Simulation summary

LAK on r²SCAN geometries gives an O atom (bonded to 2 In and 1 Zn; to 2 In and 2 Zn without the defect; 1.55 Å from the defect) at interstitial H (charge +1; as a hydroxyl; nearest metals Zn at 2.3 Å, Zn at 2.4 Å, Zn at 2.5 Å, Zn at 2.6 Å and Zn at 3.1 Å) in a-InZnO (In:Zn = 1:5) (remark: such values missed their lab check; a learned potential made the glass) a ¹⁷O quadrupolar coupling constant C_Q of 2.64 MHz.

r²SCAN gives absorbed moisture (a single H2O, molecular or as two -OH groups) in amorphous indium-gallium-zinc oxide with a metal atom ratio of 2:1:2 (mean over near-void sites) (remark: a learned potential made the glass; not checked against measurements, and a related check on crystals missed) a ΔE(molecule → 2 OH) of -0.28 eV.

r²SCAN molecular dynamics gives the recoil ejection of SiH from the surface of Si0.5Ge0.5(100)-2×1 passivated with one hydrogen atom per dimer atom (kick 50° from the outward normal at a random open azimuth to the group SiH as a whole, which has 3 Si-Ge bonds to the surface and whose Si lies 1.47 Å below the highest atom, 1.22 nm² cell at 0 K, one trajectory after a recoil of 8.626 eV, the departing fragment being the kicked atoms with any ligands that hung on them, less any that have broken away) a kinetic energy of the departing fragment along the surface normal at t = 144.02 fs of 0.27 eV.

r²SCAN molecular dynamics predicts that a struck Si lattice atom in SiC (P63mc) (polytype 4H, PKA site: one of the inequivalent sites, coordination: 4 C, cell: 192 atoms, 0 K, recoil angle: ~3° to [0001] and 3° to a bonded neighbor's direction, impact parameter: 0.1 Å to C at 1.9 Å along the recoil axis) (remark: not checked against measurements; from the kinematics of one head-on collision with a free atom) has a kinematic threshold energy E_th of incident H ions for any lasting lattice damage of 441 eV, a kinematic threshold energy E_th of incident He ions for any lasting lattice damage of 135 eV, a kinematic threshold energy E_th of incident B ions for any lasting lattice damage of 73.5 eV, a kinematic threshold energy E_th of incident F ions for any lasting lattice damage of 61.3 eV, a kinematic threshold energy E_th of incident Ar ions for any lasting lattice damage of 60.9 eV and a kinematic threshold energy E_th of incident As ions for any lasting lattice damage of 74.4 eV.

r²SCAN+rVV10 predicts that the band of the bend of OH bonded to Si (mixed with the Si-O stretch of OH bonded to Si; the 2nd highest in wavenumber of 3 such; one mode per cell) at the reacting site before the step Sn-O-H* + HfCl4 → Sn-O-HfCl3* + HCl (earlier: SnCl4 binds at O-H and loses Cl as HCl, then H2O replaces the grafted group's Cl with OH, releasing HCl (three times)) on α-cristobalite SiO2(101) with 4.9 single silanols per nm² (1.6 nm² cell) (remark: not checked against measurements) has an infrared band strength per cell for out-of-plane polarisation of 16 km/mol.

PBEsol gives a single Pt adatom on Rh(111) under 1.5% of biaxial tension a closest Rh separation at the energetically most favourable adsorption site of 2.53 Å, a Δz from the clean surface's topmost atom, at the most stable binding site of 1.99 Å, an atoms-in-molecules (AIM) charge at the lowest-energy site of -0.22 e, an abs(μ_spin) on the adatom (Hirshfeld, lowest site) of 0.00 μ_B and a relative energy of the hcp site with respect to the fcc site of 0.038 eV.

r²SCAN ΔSCF on r²SCAN+rVV10 geometries gives an O atom (bonded to C and Si, and to 2 W of the surface) of intact adsorbed Si(OEt)4 on bare W(110) (coverage 0.88 per nm²) (remark: its lab check passed, but had no case like this; partly dissociated, with a bond stretched by over 18%; at best metastable, as a reacted form is lower) an O 1s core-level binding energy relative to E_F (calibrated against one experimental peak) of 532.20 eV.

PBE0-D3(BJ) on r²SCAN+rVV10 geometries gives the reaction Si-O + CH3OH → Si-OCH3 + H-O of one molecule with one Si-O bond in amorphous Si2N2O network (lowest obtained in a survey of bonds of the same type) (remark: barely checked against measurements; a learned potential made the glass; probably about 0.2 eV too low, to judge by coupled cluster on molecules; the attacked bond doesn't fully break) an energy of the activated complex relative to the free gas and the bare glass of -0.08 eV.

r²SCAN+rVV10 predicts that a surface Zr atom (bonded to 6 O, and to F of the adsorbate; 1.1 Å below the adsorbate-free surface's top heavy atom) beside intact adsorbed XeF2 on bare monoclinic-phase ZrO2 (-111) substrate (coverage = 0.75/nm2) (remark: at best metastable, as a reacted form is lower) has a Zr-O bond length (min) of 2.07 Å, a length of the longest zirconium–oxygen bond of 2.32 Å and an interatomic distance of the Zr-F bond (substrate to adsorbate) of 2.29 Å.

RPBE//rev-vdW-DF2 gives the reaction CHCCH* → CHC* + CH* on Ni/Si-terminated NiSi(111) precovered with 13.0 O per nm² (1.16 nm² cell) (remark: the layer has a lower arrangement that the search missed; the barrier may be too high, as the path starts above the reactants' lowest state; the surface itself rearranges; counts from the reactant's rearranged layer; the top may be too high, as its layer is in a higher form than the reactant's; may include a further rebuilding of the surface) a transition-state energy relative to that on the clean surface, both referenced to the gas phase of 0.69 eV.

r²SCAN ΔSCF on HSE06 geometries predicts that a Si atom (bonded to 3 Si at 2.37 to 2.48 Å; 2.1 Å from the defect's centre; 8.6 Å into the Si from the interface) at a Si vacancy (charge +1; spin moment 1 μB; 7.6 Å into the Si from the interface) in a stack of SiO2 on silicon(001) strained 1.5% in biaxial tension (remark: atoms' shifts narrowly missed their lab check; one small model of the interface; the mean of any spin-split line; the frozen core made Si's shifts 12% too large in test molecules) has a ΔE_B(Si 2p) referenced to the mean E_B inside the Si without the defect of 0.42 eV.

HSE06-D3(BJ)//r²SCAN+rVV10 predicts that the reaction Y* + 3 HCl(g) + 2 THF(g) → Y vacancy holding 3 H + YCl3(THF)2(g) at a top Y atom (originally bonded to 5 O) on bare (111) facet of bixbyite-structured Y2O3 (1.94 nm² supercell) (remark: not checked against measurements) has an energy of the overall reaction per atom removed of -2.88 eV.